DFT results

* LaYCu2O4 (space group C2/m): SevenNet-0 (machine-learned potential) (remark: without LO-TO splitting) highest phonon wavenumber at q = 0 (without LO–TO splitting) 677 1/cm